DFT results

At the GW (G0W0@HSE06) level, CdTe [Im-3, No. 204] (start: HSE06) shows a calculated electronic band gap of 2.66 eV. Experimentally, CdTe (F-43m) has a band gap of 1.56 eV (0 K).

According to HSEsol, YThAu2AlSn [P-4m2, No. 115] has a calculated electronic band gap of 0.43 eV.

According to DFT (r2SCAN), FeRuO4 [I4_1md, No. 109] has a calculated electronic band gap of 0.08 eV.

At the DFT (r2SCAN) level, Ba3CaGeN4 [P2_1/c, No. 14] shows a calculated electronic band gap of 1.45 eV.